At the r2SCAN meta-GGA level, Zn substituting for Al in Ca3Al2P4 (C2/c) (1 in 8) shows a lattice parameter a of 12.67 Å, a unit-cell parameter b of 9.835 Å, a c-axis length of 6.412 Å, an average of the 4 shortest interatomic distances from the doping site of 2.422 Å and a ΔV_atom/V_atom of -0.309 %.

At the HSE06 hybrid DFT level, BaSrPt2Al3 (Cm) shows a v_L (polycrystal) of 4.010 km s⁻¹, an isotropic aggregate V_S of 2.201 km s⁻¹ and a Debye temperature derived from elastic moduli of 256.1 K.